(101)-oriented alpha-cristobalite SiO<sub>2</sub> with 4.9 Q3 Si-OH surface sites per nm², band of the antisymmetric deformation of CH3 bonded to C (12 modes per cell) at the reacting site after the step O-H* + Mo(NtBu)2(NMe2)2 → O-Mo(NtBu)2(NMe2)* + HNMe2, slab model with a cell area of 1.6 nm²
functional: r2SCAN+rVV10
remark: such values missed their lab check in r2SCAN+rVV10; the product may have lower forms
intensity-weighted average harmonic wavenumber: 1485 cm^-1
harmonic freq. (deuterated, H → D): 1064 cm^-1

H-terminated Si(110) (apart from the reaction site), band of the bend of SiH bonded to three Si (6 modes per cell) at the reacting site after the step AsH3(g) → AsH2* + H* (at two bonded surface atoms (bare Si and bare Si)), slab model with a cell area of 1.3 nm²
functional: r2SCAN+rVV10
remark: the product may have lower forms
intensity-weighted average harmonic wavenumber: 632 cm^-1
harmonic freq. (deuterated, H → D): 473 cm^-1

beta-silicon nitride, Hf<sub>Si</sub>–C<sub>Si</sub> complex, charge -3, C1 symmetry, local vibrational mode: the highest of 2 found about its light atoms, mainly a stretch of N-C
functional: DFT-r2SCAN
remark: the defect has a further local mode, which wasn't calculated
harmonic vibrational wavenumber: 1238 cm^-1
harmonic frequency with ¹³C substituted for ¹²C at the defect C atom: 1209 cm^-1
harmonic vibrational frequency with one ¹⁴N atom 1.38 Å from the defect's C replaced by ¹⁵N: 1225 cm^-1